{"formula": "Rh3Zn2Ge2", "sg": "R-3m, No. 166", "xc": "r2SCAN meta-GGA", "plasma frequency [eV]": 5.49, "rms Fermi velocity [×10⁵ m/s]": 6.02, "resistivity times mean free path [×10⁻¹⁶ Ω m²]": 11.0, "lowest plasma frequency [eV]": 4.26, "highest plasma frequency [eV]": 6.02, "resistivity times mean free path along best axis [×10⁻¹⁶ Ω m²]": 9.02}
{"formula": "Gd2RhAl3", "sg": "P63/mmc, No. 194", "xc": "r2SCAN meta-GGA", "magnetic moment [μB/atom]": 0.00}
{"formula": "Cs3Rb(SeO3)2", "sg": "P-3m1, No. 164", "xc": "r2SCAN+rVV10", "distance to the next valence band [eV]": 0.00}
{"formula": "Mg3Pd2In", "sg": "P4/mmm, No. 123", "xc": "r2SCAN meta-GGA", "quadrupole coupling size (In) [MHz]": 17.1, "highest NQR line (In) [MHz]": 2.85}
{"formula": "ZnCrVO4", "sg": "Imma, No. 74", "xc": "r2SCAN+U", "density [g/cm³]": 5.26}
{"formula": "Ti7TaN8", "sg": "Fm-3m, No. 225", "xc": "r2SCAN meta-GGA", "mean Bader charge (Ti) [e]": 1.81, "mean Bader charge (Ta) [e]": 2.15, "mean Bader charge (N) [e]": -1.85}
{"formula": "CrFe2Rh", "sg": "Pmm2, No. 25", "xc": "r2SCAN meta-GGA", "unscreened plasma energy of free electrons [eV]": 4.12, "least unscreened plasma energy over polarisations [eV]": 3.36, "lowest plasmon [eV]": 12.00, "plasmonic quality −ε1/ε2 at 633 nm": 0.02, "sunlight absorbed by an opaque piece [%]": 36, "daylight through a 10 nm film [%]": 15}
{"formula": "KInI2", "sg": "P4/mmm, No. 123", "xc": "r2SCAN+rVV10", "electrons per atom (filled shells, K 3p)": 6.0, "band centre from the valence band top (filled shells, K 3p) [eV]": -14.24, "electrons per atom (filled shells, In 5s)": 1.9, "band centre from the valence band top (filled shells, In 5s) [eV]": -3.48, "electrons per atom (filled shells, In 5p)": 1.0, "electrons per atom (filled shells, I 5p)": 5.5}
{"formula": "Mn3RhPd12", "sg": "P4/mmm, No. 123", "xc": "r2SCAN meta-GGA", "magnetic moment [μB/atom]": 1.11}
{"formula": "YMg2Pd", "sg": "Cmcm", "xc": "r2SCAN meta-GGA", "absorption of a small sphere in water (400 to 700 nm) [μm²/μm³]": 25, "absorption of a small sphere in water (700 to 1350 nm) [μm²/μm³]": 4.9}
{"formula": "NiPt9Al2", "sg": "P4/mmm, No. 123", "xc": "r2SCAN meta-GGA", "plasma frequency [eV]": 4.49, "rms Fermi velocity [×10⁵ m/s]": 3.51, "resistivity times mean free path [×10⁻¹⁶ Ω m²]": 9.60, "lowest plasma frequency [eV]": 3.85, "highest plasma frequency [eV]": 4.77, "resistivity times mean free path along best axis [×10⁻¹⁶ Ω m²]": 8.52}
{"formula": "Ta4Nb5V", "sg": "P4/mmm, No. 123", "xc": "r2SCAN meta-GGA", "formation energy [eV/atom]": 0.01}